Computed values

formula & system & method & remark & result \\
\hline
HfF4 + HBr → HfBrF3 + HF TS (protolysis, gas phase) & on the singlet surface & ωB97X-D3(BJ) & - & d(Hf–F) of the breaking bond 2.09 Å; MBO(Hf–F) for the breaking bond 0.57; d(H–Br) of the breaking bond 1.61 Å; MBO(H–Br) for the breaking bond 0.60; Hf-Br distance (forming bond) 2.80 Å; Mayer bond order of the forming Hf-Br bond 0.47 \\
bimolecular gas-phase insertion step SiF2 + HfF4 → Hf(SiF3)F3 & - & ωB97X-D3(BJ) & a species has a lower isomer & Hf–F distance in the product (broken bond) 3.65 Å; MBO of the broken Hf–F bond in the product 0.02; d(Hf–Si) of the new bond in the product 2.73 Å; Hf-Si Mayer BO (bond formed, product) 0.92; d(Si–F) of the new bond in the product 1.60 Å; Si-F Mayer BO (bond formed, product) 1.14 \\
HfF3 + SiCl3F abstraction channel of the gas-phase HfF4 + SiCl3 reaction & - & ωB97X-D3(BJ) & - & length of the reacting Hf–F bond in the first reactant 1.90 Å; MBO of the reacting Hf–F bond in reactant 1 0.98; first reactant's Hirshfeld charge on hafnium 1.07 e \\
the gas-phase protolysis HfF3I + HI → HfF2I2 + HF & - & ωB97X-D3(BJ) & - & length of the reacting Hf–F bond in the first reactant 1.89 Å; MBO of the reacting Hf–F bond in reactant 1 1.01; first reactant's Hirshfeld charge on hafnium 0.89 e; R_H–I (reacting bond in reactant 2) 1.61 Å; Mayer bond order of the reacting H-I bond in the second reactant 0.99 \\
entrance-channel complex of the gas-phase HfF4 + CH3SH → Hf(CH3S)F3 + HF protolysis & calculated as a singlet & ωB97X-D3(BJ) & - & distance between the Hf and F atoms whose bond is broken in the reaction 1.92 Å; MBO(Hf–F) for the bond broken during the reaction 0.92; distance between the H and S atoms whose bond is broken in the reaction 1.34 Å; MBO(H–S) for the bond broken during the reaction 0.95; Hf–S distance (bond formed in the reaction) 2.80 Å; bond order (Mayer) of the Hf–S bond formed on going from reactants to products 0.37 \\